Calculated properties

Task: estimate the DLPNO-CCSD(T)/CBS//B3LYP-D4 plus ωB97M-V/SMD solvation result for OH⁻ etching of the B–N bond of B(NH2)2–NHB(NH2)2 in water, a cluster representation of boron nitride (3 added explicit waters, c(etchant) = 1 mol/L, along the associative path) (remark: this method missed its lab check).
Answer: Gibbs energy barrier at 25 °C (largest rise from the reactants or any minimum reached first) 101.3 kJ/mol and log10 of the Eyring rate per bond in s⁻¹ (25 °C, 1 mol/L of etchant) -5.0